Within DFT (r2SCAN), 3R-RhCuO2 is found to have a mass density of 7.04 g cm⁻³, an energy relative to competing phases of -36 meV atom⁻¹ and a crystal binding energy relative to isolated atoms of 4.56 eV per atom.
dihafnium sulfide (No. 194) was studied in r2SCAN+rVV10, where its mass density equals 11.22 g cm⁻³, its energy relative to competing phases equals -39 meV atom⁻¹, its crystal binding energy relative to isolated atoms equals 6.68 eV per atom and its electronic DOS g(EF) equals 0.37 per eV per atom. When Hf2S (P63/mmc) is measured, the density is 11 g/cm³ (x-ray).
Within rev-vdW-DF2, Sc2NCl2 (No. 166) is found to have a mass density of 3.41 g cm⁻³, an energy relative to competing phases of -48 meV atom⁻¹ and an electronic DOS g(EF) of 0.29 per eV per atom.
La4AsO4I (No. 65) was studied in r2SCAN+rVV10, where its mass density equals 6.33 g cm⁻³, its energy relative to competing phases equals 6 meV atom⁻¹ and its crystal binding energy relative to isolated atoms equals 6.44 eV per atom.
Within DFT (r2SCAN), ZnK2SiO4 (No. 82) is found to have a mass density of 3.40 g cm⁻³, an energy relative to competing phases of -24 meV atom⁻¹ and a crystal binding energy relative to isolated atoms of 4.74 eV per atom.
perovskite-type Rh3CeB was studied in DFT (r2SCAN), where its mass density equals 10.24 g cm⁻³, its energy relative to competing phases equals -1 meV atom⁻¹, its crystal binding energy relative to isolated atoms equals 6.09 eV per atom and its electronic DOS g(EF) equals 0.81 per eV per atom.
RbNaB2O4 (R32) was studied in DFT (r2SCAN), where its mass density equals 2.86 g cm⁻³, its energy relative to competing phases equals 64 meV atom⁻¹ and its crystal binding energy relative to isolated atoms equals 5.57 eV per atom.
Ba4NaB3N6 (No. 229) was studied in DFT (r2SCAN), where its mass density equals 4.62 g cm⁻³, its energy relative to competing phases equals -39 meV atom⁻¹ and its crystal binding energy relative to isolated atoms equals 5.22 eV per atom. In the lab, Ba4NaB3N6 (Im-3m) shows a density of 4.61 g/cm³ (cubic, calculated from X-ray cell).
Within DFT (r2SCAN), barium aluminum tantalate (No. 225) is found to have a mass density of 7.58 g cm⁻³, an energy relative to competing phases of 0 meV atom⁻¹ and a crystal binding energy relative to isolated atoms of 6.57 eV per atom.
BiZrLa (No. 139) was studied in r2SCAN+rVV10, where its mass density equals 8.35 g cm⁻³, its energy relative to competing phases equals 132 meV atom⁻¹, its crystal binding energy relative to isolated atoms equals 4.99 eV per atom and its electronic DOS g(EF) equals 0.79 per eV per atom.
Within DFT (r2SCAN), cubic tripotassium hexafluoroaluminate is found to have a mass density of 2.75 g cm⁻³, an energy relative to competing phases of 18 meV atom⁻¹ and a crystal binding energy relative to isolated atoms of 4.56 eV per atom.
Cu2Ni3Sb6 (No. 164) was studied in DFT (r2SCAN), where its mass density equals 8.23 g cm⁻³, its crystal binding energy relative to isolated atoms equals 3.46 eV per atom and its electronic DOS g(EF) equals 0.534 per eV per atom.